NiCuIn4 (I422) by DFT-PBEsol => Drude plasma energy (mean over directions) 7.199 eV, Drude plasma energy (in the basal plane) 7.342 eV, Drude plasma energy (along c) 6.905 eV, resistivity times mean free path, ρλ (mean over directions) 9.203 10⁻¹⁶ Ω m², resistivity times mean free path, ρλ (in the basal plane) 9.254 10⁻¹⁶ Ω m², resistivity times mean free path, ρλ (along c) 9.102 10⁻¹⁶ Ω m²